Calculated properties

Formula  Space group  Case  Functional  Remark  Result
RuCuAl4 intermetallic  P4/mcc  -  HSE06  doubtful  near-Fermi-level density of states (DOS, window half-width ≈ 0.4 eV) 0.376 states/eV per atom
CaMgAgAuZn  C2221  -  PBEsol  -  near-Fermi-level density of states (DOS, window half-width ≈ 0.4 eV) 0.446 states/eV per atom; highest zone-center phonon frequency of the computed cell 254.8 1/cm; enthalpy of mixing ΔH_mix from the I-4m2 end members CaMgAu2Zn and CaMgAg2Zn -2.737 meV per atom
Sc8Zr2ZnHg intermetallic  I4/mmm  +2% axial strain along [110] at fixed cross-section  HSE12s  -  near-Fermi-level density of states (DOS, window half-width ≈ 0.4 eV) 1.036 states/eV per atom; energy difference ΔE with respect to the unstrained lattice 3.706 meV per atom; uniaxial stress (tension positive) 2.454 GPa
NiPt5Cu4Ga2 intermetallic  C2/m  -  PBEsol  -  near-Fermi-level density of states (DOS, window half-width ≈ 0.4 eV) 0.457 states/eV per atom
Zr6AgAuZn4 intermetallic  I4/mmm  -  TM  doubtful: the cells may differ in a second way, such as a distortion that only some of them made, so their differences needn't come from the stated change  near-Fermi-level density of states (DOS, window half-width ≈ 0.4 eV) 0.908 states/eV per atom
Mn2Fe2N (manganese iron nitride)  P4/mmm  -  r2SCAN  -  near-Fermi-level density of states (DOS, window half-width ≈ 0.4 eV) 0.460 states/eV per atom; DOS spin polarization near E_F -38.75 %; highest zone-center phonon frequency of the computed cell 674.1 1/cm; enthalpy of mixing ΔH_mix from the Pm-3m end members Mn4N and Fe4N -73.33 meV per atom
Mo8CrW intermetallic  P-1  -  HSE06  -  near-Fermi-level density of states (DOS, window half-width ≈ 0.4 eV) 0.480 states/eV per atom; highest zone-center phonon frequency of the computed cell 283.7 1/cm
Pd6Au2Zn3Cd intermetallic  I4mm  -  TM  -  near-Fermi-level density of states (DOS, window half-width ≈ 0.4 eV) 0.256 states/eV per atom
Zr4TiNb3Ge4  I-42m  -  r2SCAN  -  near-Fermi-level density of states (DOS, window half-width ≈ 0.4 eV) 0.516 states/eV per atom; highest zone-center phonon frequency of the computed cell 315.6 1/cm
Ag2CuAuGa8 intermetallic  I4/mmm  -  PBEsol  -  near-Fermi-level density of states (DOS, window half-width ≈ 0.4 eV) 0.305 states/eV per atom; enthalpy of mixing ΔH_mix from the P4/mmm end members AgCuGa4 and AgAuGa4 0.451 meV per atom
MoIrPt8 intermetallic  P4/m  -  PBEsol  -  near-Fermi-level density of states (DOS, window half-width ≈ 0.4 eV) 0.963 states/eV per atom; arithmetic mean of the Voigt and Reuss shear moduli 121.7 GPa; Hill Young's modulus E_H 322.0 GPa; highest zone-center phonon frequency of the computed cell 196.9 1/cm; enthalpy of mixing ΔH_mix from the I4/m end members IrPt4 and MoPt4 -26.82 meV per atom; polycrystalline Poisson's ratio ν (Hill average) 0.322
W3Te4 (tungsten telluride)  P63/m  +3% axial strain in the [1-100] direction  PBEsol  -  near-Fermi-level density of states (DOS, window half-width ≈ 0.4 eV) 0.585 states/eV per atom; energy difference ΔE with respect to the unstrained lattice 5.351 meV per atom; uniaxial stress (tension positive) 2.299 GPa